GGA-PBEsol predicts that m-phase ZrO<sub>2</sub> (P21/c) containing scandium at 6.25% and tungsten at 3.12% of all cations (stress-free, one quasi-random Zr29Sc2WO64 cell) has a mean static permittivity (at fixed strain) of 21.0, a lowest principal static permittivity (at fixed strain) of 17.1, a middle principal static permittivity (at fixed strain) of 21.9 and a highest principal static permittivity (at fixed strain) of 24.1. transition-state theory with Eckart tunneling on PW6B95-D3(BJ)//ωB97X-D3(BJ) predicts that the gas-phase protolysis SiH(N(CH3)2)(NH2)2 + NH3 → Si(N(CH3)2)(NH2)3 + H2 (remark: the same calculation in ωB97M-V missed its lab check on rates) has a log10 of the rate constant in cm³ molecule⁻¹ s⁻¹ (100 °C, high-pressure limit) of -34.3, a log10 of the rate constant in cm³ molecule⁻¹ s⁻¹ (200 °C, high-pressure limit) of -30.2, a log10 of the rate constant in cm³ molecule⁻¹ s⁻¹ (300 °C, high-pressure limit) of -27.4 and a log10 of the rate constant in cm³ molecule⁻¹ s⁻¹ (400 °C, high-pressure limit) of -25.4. TASK on r2SCAN geometries predicts that W-doped InGaZnO<sub>4</sub> (R3m, 6.25% of Zn sites, 7.7×10²⁰ cm⁻³) (crystal with Ga and Zn in separate layers, periodic array of neutral dopants, at the undoped r2SCAN lattice, site symmetry 3m, no spin-orbit coupling) (remark: not checked against measurements) has a magnetic moment per dopant of 2.08 μB, a magnetic moment on W of 1.64 μB and a magnetic moment on W's neighbors of 0.02 μB. r2SCAN meta-GGA predicts that substitutional B on the W site in amorphous WSi<sub>2</sub> (mean over sites) (remark: not checked against measurements; a learned potential made the glass) has a substitution energy (against bulk B and bulk W) of 1.83 eV. HSE06 on r2SCAN+rVV10 geometries predicts that yttrium substituted on the hafnium site at the 180° domain wall on (010) in ferroelectric Pca2_1 Hf<sub>0.5</sub>Zr<sub>0.5</sub>O<sub>2</sub> (with the tetragonal pattern kept and the polar layers in register, cations ordered in planes that alternate along c, at -1% biaxial strain across the polar axis, charge -1, defect at (0, 0, 0) of the non-polar parent's cell, one defect per 53 Å² of wall) (remark: not checked against measurements; uncorrected for its images' field, which can attract the wall) has a size of its energy difference between the two domains of 0.001 eV. r2SCAN meta-GGA predicts that an O atom (bonded to 1 Ga and 2 Zn; 3.58 Å from the defect) at interstitial H (charge -1; as H on metal; nearest metals Ga at 1.7 Å, Zn at 1.7 Å, Zn at 2.7 Å, Ga at 3.3 Å and Ga at 3.3 Å) in InGaZnO<sub>4</sub> (amorphous) (remark: such values missed their lab check; a learned potential made the glass; usually not the lowest form at this charge; includes a lasting rearrangement of the glass) has a quadrupole coupling C_Q of ¹⁷O of 5.49 MHz and a field-gradient asymmetry η of 0.34. ωB97M-V/SMD//B3LYP-D4 with no outer waters gives [Ba(H<sub>2</sub>PO<sub>4</sub>)(H<sub>2</sub>O)<sub>8</sub>]⁺ dissolved in water (capped square antiprismatic, singlet, ligand bound by 1 phosphoryl O, protonated at phosphoryl O ×2; ligand, in any protonation state: phosphate) a Wiberg bond order from Ba to the ligand's phosphoryl O of 0.05 and a highest Wiberg bond order from Ba to water of 0.04. r2SCAN + one-dimensional multiphonon theory with HSE06 coupling predicts that a C interstitial (C<sub>i</sub>) in monoclinic ZrO<sub>2</sub> (net spin 1 μB at charge +1 and 0 μB at charge 0) (remark: one charge is never the lowest (negative U); near or past the s-wave limit, so it only shows fast capture; such values missed their lab check badly, and real capture can be far faster) has a direct multiphonon capture cross-section at 300 K (electron capture at charge +1) of 2.4e-14 cm². ωB97X-D3(BJ) predicts that an intermediate of the gas-phase ligand exchange Nb((CH3)3CN)(N(CH3)2)3 + BCl3 → Nb((CH3)3CN)(N(CH3)2)2Cl + BCl2N(CH3)2 (singlet, with both the old and the new bonds) has an entropy at 298 K and 1 bar relative to the separated reactants of -205.8 J/(mol K), a Nb-Cl distance (additional bond between the two reactants) of 2.90 Å, a Nb-Cl Mayer bond order (additional bond between the two reactants) of 0.33 and a total Hirshfeld charge on the first reactant's atoms of 0.20 e. r2SCAN+rVV10 gives manganese-doped wurtzite ZnO (33.3% of cation sites) (stress-free, one quasi-random Zn32Mn16O48 cell, uniform polarization reversal through the layered hexagonal structure) (remark: an electronic state is unsure) a volume per cation site (at the transition state) of 23.38 Å³ and a c/a ratio (at the transition state) of 1.302. r2SCAN meta-GGA predicts that Mn diffusion by exchange with a vacancy in Ni<sub>2</sub>Al<sub>3</sub> in P-3m1 (on Al's site, paired with a vacancy of Al) (remark: not checked against measurements; an upper bound; activation energies built on it missed their lab check) has a migration barrier (within the (001) plane) of 0.72 eV, a upper bound on the migration barrier (in all three dimensions) of 1.14 eV and a top of the highest hop in which the guest moves (above the lowest guest-vacancy pair) of 0.57 eV. HSE06-D3(BJ)//r2SCAN+rVV10 predicts that the reaction La* + 3 Cl* + 2 HCOOH(g) → La vacancy + LaCl(HCOO)2(g) + 2 HCl(g) at a top La atom (originally bonded to 8 Cl) on LaCl<sub>3</sub> (10-10) (1.96 nm² cell) (remark: r2SCAN+rVV10 missed its lab check on which materials etch) has an overall reaction energy per atom removed of 4.84 eV. RPBE on rescaled rev-vdW-DF2 geometries gives migration of the N atom deeper into Ti at its (0001) surface (1.9 N atoms/nm², from its most stable site up to 2.15 Å deep to that 2.15 to 4.3 Å deep) (remark: the same calculation in rev-vdW-DF2 missed its lab check; magnetic, but relaxed without spin) an overall barrier (without zero-point energy) of 1.75 eV. transition-state theory on r2SCAN+rVV10 gives a lone Al adatom at a step of Au(100) whose edge runs along a close-packed row (remark: this method missed its lab check on barriers) a rate per path of hopping along the step's foot (25 °C) of 61 s⁻¹, a rate per path of hopping along the step's foot (100 °C) of 10000 s⁻¹, a rate per path of hopping along the step's foot (250 °C) of 3.5e+06 s⁻¹ and a rate per path of hopping along the step's foot (400 °C) of 8.8e+07 s⁻¹. r2SCAN on HSE06 geometries predicts that a complex of a Ti substitutional on Al and a Hf substitutional on Al (Ti<sub>Al</sub>–Hf<sub>Al</sub>) in w-AlN (charge +1, spin 1/2, about Cs symmetry, nucleus: N with 2 Al at 1.88 Å, 1 Hf at 2.01 Å and 1 Ti at 2.08 Å, 2.08 Å from the atom with the most spin) (remark: in a test radical the isotropic part was over 25% off the all-electron value) has an isotropic ¹⁴N hyperfine coupling a of -1.94 MHz and an axial ¹⁴N hyperfine coupling b (A∥ = a + 2b) of 1.64 MHz. r2SCAN with HSE06 band edges predicts that In on Ta's site in ferroelectric LiTaO3 in R3c (in the growth that favours it most, with chemical potentials relative to the elements of -2.98 eV for In and -8.51 eV for Ta) (remark: not checked against measurements) has a formation energy with Fermi level at valence band top (charge +2) of 1.58 eV. HSE06 hybrid DFT gives a complex of a substitutional Te dopant and a substitutional In dopant (Te<sub>Si</sub>–In<sub>Si</sub>) in diamond cubic Si in Fd-3m (charge 0, spin 1/2, about C3v symmetry, nucleus: Te with 3 Si at 2.60 to 2.61 Å and 1 In at 2.85 Å, part of the defect, 2.6 Å from the atom with the most spin) (remark: the cell is far too small for this state) a net spin on the atom (in its Voronoi cell) of 0.025 electrons, a net s spin on the atom (in its PAW sphere) of 0.030 electrons, a net p spin on the atom (in its PAW sphere) of -0.010 electrons and a net d spin on the atom (in its PAW sphere) of 0.003 electrons. r2SCAN meta-GGA predicts that P trapped at a vacancy of Si in CoSi in P213 (P next to 7 Co and 6 Si, including the vacancy's formation, P taken from P2 gas, removed Si referred to the pure element) (remark: not checked against measurements) has a solution energy (without zero-point energy) of -0.44 eV and a solution energy (with zero-point energy) of -0.41 eV. rev-vdW-DF2 gives the splitting of surface-bound MoO<sub>2</sub>Cl<sub>2</sub> into adsorbed MoO<sub>2</sub>Cl and one chlorine adatom on the silicon-terminated (110) face of Mo<sub>3</sub>Si precovered with 17.7 molybdenum atoms per square nanometer (1.35 nm² cell) (remark: this method missed its lab check on clean surfaces' barriers) an energy of the transition state relative to the gas-phase reactant of -7.31 eV. DLPNO-CCSD(T)/CBS//B3LYP-D4 plus ωB97M-V/SMD solvation gives OH⁻-induced rupture of the Si–Si bond in the model silicon cluster SiH<sub>3</sub>-SiH<sub>3</sub> in water (4 further explicit waters, etchant at 1 mol/L, associative path) (remark: this method missed its lab check) a Gibbs energy of the reactant complex relative to the separated reactants (25 °C) of 31.2 kJ/mol, a Gibbs energy of the first transition state relative to the separated reactants (Si-O forms, 25 °C) of 49.6 kJ/mol, a Gibbs energy of the first intermediate relative to the separated reactants (adduct, 25 °C) of 39.0 kJ/mol, a Gibbs energy of the second transition state relative to the separated reactants (Si-Si breaks, 25 °C) of 50.7 kJ/mol, a Gibbs energy of the second intermediate relative to the separated reactants (with the bond broken and a new group on the center, 25 °C) of 30.5 kJ/mol and a Gibbs energy of the third transition state relative to the separated reactants (H transfer, 25 °C) of 31.7 kJ/mol. r2SCAN meta-GGA predicts that interstitial H near the interface of Al2O3 on As-terminated GaAs(001) (3.5 Å into the amorphous Al2O3 from interface 2, the lower As-terminated (001) face of GaAs against Al2O3, bonded to 1 O at charge +1, bonded to 1 Al at charge -1) (remark: one site in one model; one charge is only metastable; its depth differs with its charge; the same calculation in HSE06 missed its lab check) has a transition level above valence band of GaAs (+1/-1) of -0.07 eV. RPBE-D3//r2SCAN+rVV10 predicts that CF<sub>4</sub> adsorbed on single-layer WSe<sub>2</sub> without a substrate (coverage 0.66 per nm², intact) (remark: not checked against measurements) has an adsorption energy (negative if bound) of -0.13 eV. optB86b-vdW on r2SCAN geometries predicts that an In substitutional on Si (In<sub>Si</sub>) in RuSi in Pm-3m (rich limits set by the pure elements or spontaneous vacancies, ignoring other compounds) (remark: not checked against measurements) has a solution energy (Ru-rich, In from bulk In) of 1.38 eV and a solution energy (Si-rich, In from bulk In) of 1.98 eV. harmonic transition-state theory on rev-vdW-DF2 predicts that the reaction cyclo[CCHCHCHCH]* → CHCHCHCHC* on Si/Ti-terminated C54-TiSi2(131) (axes a < b < c) (remark: this method missed its lab check on barriers) has a log10 of the forward rate constant in s⁻¹ (200 °C) of -3.7, a log10 of the forward rate constant in s⁻¹ (300 °C) of -0.7, a log10 of the forward rate constant in s⁻¹ (400 °C) of 1.5 and a log10 of the backward rate constant in s⁻¹ (300 °C) of 3.1. PBEsol on r2SCAN geometries gives Au diffusion by exchange with a vacancy in IrO<sub>2</sub> in P4<sub>2</sub>/mnm (on Ir's site, paired with a vacancy of Ir, rich limits set by the pure elements or spontaneous vacancies, ignoring other compounds) (remark: the same calculation in r2SCAN missed its lab check; a structure wasn't relaxed in its final electronic state; diffusion in real samples may be far faster) an activation energy of diffusion with equilibrium vacancies (Ir-rich) of 7.28 eV and an activation energy of diffusion with equilibrium vacancies (O-rich) of 4.63 eV. HISS gives Mg on In's site next to a vacancy of O in bixbyite In2O3 in Ia-3 (on the In site with 6 O neighbours at a mean 2.19 Å, net spin 1 μB at charge +2 and 0 μB at charge +1, in a metastable form at charge +1) (remark: the host itself traps this carrier about as well; this method missed its lab check) a transition level above valence band (+2/+1) of 0.66 eV and a transition level below conduction band (+2/+1) of 2.89 eV. PBEsol ΔSCF on r2SCAN+rVV10 geometries predicts that an N atom (bonded to N, and to Hf of the surface) of intact adsorbed N2 on fluorinated (001)-oriented m-HfO<sub>2</sub> slab with 7.6 bridge-bonded F atoms per nm² (coverage 0.95 per nm²) (remark: its lab check passed, but had no case like this; one of several forms of this termination; the surface is metastable, as it has a lower form; less sure, as electrons probably drifted into a level that the hole pulls down) has a core-level N 1s binding energy (from the vacuum level of the adsorbate-free surface, calibrated to one measured line) of 408.49 eV. ωB97M-V//ωB97X-D3(BJ) predicts that the gas-phase dissociative ionization e⁻ + YCl3(PMe3) → YCl3 + PMe3⁺ + 2 e⁻ (remark: not checked against measurements) has a thermochemical threshold energy at 0 K of 9.23 eV. PBE0-D3(BJ)/SMD//B3LYP-D4 with no outer waters predicts that the aqueous-phase ligand exchange [Ba(H<sub>2</sub>O)<sub>9</sub>]²⁺ + C<sub>2</sub>H<sub>3</sub>O<sub>2</sub>⁻ → [Ba(C<sub>2</sub>H<sub>3</sub>O<sub>2</sub>)(H<sub>2</sub>O)<sub>8</sub>]⁺ + H<sub>2</sub>O (ligand, in any protonation state: acetate) (remark: the same calculation in ωB97M-V/SMD missed its lab check; the method's mean absolute error on like measurements is 10.0 log units) has a log10 of the binding constant at 25 °C of 3.2. PBEsol on HSE06 geometries gives a complex of a Ge substitutional on Al and a Ca substitutional on Al (Ge<sub>Al</sub>–Ca<sub>Al</sub>) in α-Al<sub>2</sub>O<sub>3</sub> in R-3c (charge -1, spin 1/2, about C3 symmetry, nucleus: O with 3 Al at 1.82 to 1.94 Å and 1 Ge at 2.05 Å, 2.05 Å from the atom with the most spin, mean of 3 alike) (remark: this charge is never the stable one) an isotropic ¹⁷O hyperfine coupling a of -115 MHz, an axial ¹⁷O hyperfine coupling b (A∥ = a + 2b) of -17.5 MHz, a quadrupole coupling eQVzz/h of ¹⁷O of 2.28 MHz and a net spin on the atom (in its Voronoi cell) of 0.114 electrons. r2SCAN+rVV10 predicts that a loss peak (mostly the antisymmetric deformation of CH3 bonded to N) in the infrared difference spectrum (after less before, reacting groups only, field normal to the surface, 20 cm-1 line width) of the step NMe2* → NMe* + CH3* (earlier: NMe2 is adsorbed alone) on Mo(110) with no preadsorbed species (1.1 nm² cell) (remark: not checked against measurements; the product may have lower forms) has an infrared intensity lost (per cell, as that of one line of the same height) of 8.6 km/mol. HISS predicts that near-interfacial O_i defect in an a-HfO<sub>2</sub>/a-InGaZnO<sub>4</sub> stack (4.5 Å into the amorphous InGaZnO4 from interface 2, bonded to 2 O at charge +2, bonded to 1 In + 2 Zn at charge -2, Fermi level at the VBM of amorphous InGaZnO4, against O2 molecules) (remark: one site in one model; the defect moves or rebonds away from this site; not converged with the cell's size; its depth differs with its charge; not checked against measurements) has a formation energy (charge -2) of 5.86 eV.